Simulation summary

Calculations on tetragonal (P42/nmc) ZrO2 with Ba on 3.12% of the cation sites and compensating vacancies on 1.56% of the O sites (clamped to the polar phase's (111) plane at -2% biaxial strain, in its own lowest orientation, one quasi-random Zr31BaO63 cell) with r2SCAN+rVV10 (remark: the tetragonal cell is distorted, and is tetragonal only on average) yield a mean Born charge of barium of 2.83 e, a mean Born charge of zirconium of 5.39 e and a mean Born charge of oxygen of -2.69 e.